DFT results

Sm3Ni6Ga2 (Im-3m) was studied in DFT (r2SCAN), where its Drude plasma energy ħΩ_p equals 2.07 eV, its vF,rms equals 1.89 ×10⁵ m/s and its resistivity–mean free path product (ρλ) equals 24.1 ×10⁻¹⁶ Ω m².